formula; symmetry; case; method; remark; result
orthorhombic Au3Fe; Pmmn; -; GGA-PBEsol; -; formation energy from the elements 0.1 eV/atom
TaWMo4; Cmmm; -1% biaxial strain in the (010) plane; r2SCAN meta-GGA; -; cell volume per atom 16 Å³ per atom
tetragonal ULi3O4; I4/mmm; uniaxially strained by +2% along [100]; GGA-PBEsol; without LO-TO splitting; highest Γ-point phonon frequency 604 cm⁻¹
rhombohedral KNbO3; R3m; -1% biaxial strain in the (11-20) plane; r2SCAN meta-GGA; -; "strain energy 2.078 meV/atom; average in-plane normal stress (+ tensile, − compressive) -2.625 GPa"
trigonal Mg2Cd2SeTe3; P3m1; applied [1-100]–[11-20] shear of +3%; HSE06 hybrid DFT; -; theoretical band-gap energy 2.0 eV
orthorhombic Rh2Ta; Cmmm; ε_biax = -0.8% in the (001) plane; GGA-PBEsol; without LO-TO splitting; highest Γ-point phonon frequency 242 cm⁻¹
monoclinic Te4O4SeS3; Cm; -; DFT-LDA; doubtful: it includes the strain energy of another functional's geometry; energy of mixing ΔE_mix (reference states: TeOSe and TeOS, both in space group P21/m) 3.924 meV/atom
cubic ordered Ti0.5Hf0.5Zn2; F-43m; -; MACE-MPA-0 (machine-learned potential); -; formation energy from the elements -0.2 eV/atom